Computed values

## hcp erbium(0001) surface, 8.6 Å thin film
DFT-r2SCAN results
remark: doubtful
DOS within ~0.2 eV of EF: 4.218 states/eV per atom
spin polarization near EF: -80.90 %
max. atomic spin moment ms: 3.225 μB

## MgRuGa(110) surface in #107, 11.2 Å thin film
MS1 results
DOS within ~0.2 eV of EF: 0.541 states/eV per atom

## Zr3C2(11-20) surface in #166, 6.6 Å thin film
DFT-PBEsol results
DOS within ~0.2 eV of EF: 0.805 states/eV per atom

## ScAgAs2, (101) slab, roughly 11 angstroms thick, using the ordered phase's crystallographic axes, outermost silver atoms replaced by cadmium
vdW-DF-C09 results
remark: doubtful
DOS within ~0.2 eV of EF: 0.295 states/eV per atom

## HfZr2(10-10) surface in #191, 17.1 Å thin film
DFT-PBEsol results
DOS within ~0.2 eV of EF: 1.034 states/eV per atom

## Ti5In4(110) surface in #139, 21.4 Å thin film
DFT-HSE06 results
DOS within ~0.2 eV of EF: 0.516 states/eV per atom

## Fe4CoGa2 in R-3m, (0001) surface, 5.8 Å film
DFT-PBEsol results
DOS within ~0.2 eV of EF: 0.927 states/eV per atom
spin polarization near EF: -68.60 %
max. atomic spin moment ms: 2.581 μB

## Ti2TaBi(110) surface in #123, 12.3 Å thin film
DFT-PBEsol results
DOS within ~0.2 eV of EF: 0.873 states/eV per atom